{"formula": "monoclinic ordered Sn₀.₂₅Si₀.₂₅Ge₀.₅SSe", "sg": "Pm", "case": "neutral S vacancy (next to 1 Ge and 2 Si), 24-atom supercell, referenced to the pure elements", "xc": "r2SCAN+rVV10", "remark": "doubtful: it includes the strain energy of another functional's geometry", "E_form [eV]": 1.3}
{"formula": "rhombohedral ordered Zr₀.₅Ti₀.₅N", "sg": "R-3m", "case": "Pb-on-Ti substitution, 1/7 substitution", "xc": "PBE", "electronic density of states near the Fermi level (within about 0.4 eV) [states/eV per atom]": 0.362}
{"formula": "trigonal Al₂NP(11-20) surface", "sg": "P3m1", "case": "t_film = 3.5 Å", "xc": "HSE06", "calculated energy gap [eV]": 3.6}
{"formula": "ordered Mg₀.₇₅Cd₀.₂₅", "case": "thin film exposing the (0001) face, t ≈ 10 Å, outermost Cd atoms replaced with Pb", "xc": "PBE", "electron work function [eV]": 3.7}